First-principles data

crystal, symmetry, theory, computed band-gap energy [eV]
PbTiI₆, "P3̄m1, trigonal", DD-r2SCANH with spin-orbit coupling, 3.12
thallous perrhenate, "I4₁/amd, tetragonal", HSE06, 4.31